DFT results

A two-dimensional crystal of Ti₃Se₅S (biaxial in-plane strain ε = +0.5%) was studied in GFN1-xTB (tight binding), where its strain energy per atom equals 0.212 meV per atom and its average in-plane stress (tensile positive) equals 0.209 N/m.

ReVS₂Se₂ (P3m1) (at a pressure of 1.5 GPa) was studied in WC, where its density of states N(E) averaged over approximately EF ± 0.2 eV equals 0.813 states/eV per atom.